Computed values

crystal	space group	theory	lowest zone-centre optic mode frequency (negative when imaginary) [cm⁻¹]
Hf₃TiCN₃	Pm3̄m	MACE-MPA-0 (machine-learned potential)	132.3